[PBEsol] Cd4HgS2Se3 in P1, neutral Se-on-S antisite (next to 4 Cd), 30-atom cell, from the pure elements: formation energy E_f = 0.2 eV
[PET-OMAD-S+D3(BJ) (machine-learned potential)] TeTi in I41md, neutral point defect Te_i, 36-atom supercell, Te-rich conditions: formation energy E_f = 6.0 eV
[rev-vdW-DF2] I3Li2Tl in P-4m2, neutral point defect I_i, 48-atom host supercell, chemical potentials taken from the elemental phases (remark: doubtful: it includes the strain energy of another functional's geometry): formation energy E_f = 0.6 eV
[LDA] O3Rb2Sn2 in R-3m, neutral point defect V_Rb (site 2 of 2), 28-atom host supercell, chemical potentials taken from the elemental phases (remark: doubtful: it includes the strain energy of another functional's geometry): formation energy E_f = 3.3 eV